orthorhombic BaPbSn2O6 (Amm2, orthorhombic) by DFT (PBE) -> longest Pb bond length in the first coordination shell 2.432 Å
orthorhombic BaPbHfZrO6 (Pmmm, orthorhombic), +2% uniaxial strain along [010] by DFT (r2SCAN) -> longest Pb bond length in the first coordination shell 3.006 Å, mean lateral strain ε_lat -0.527 %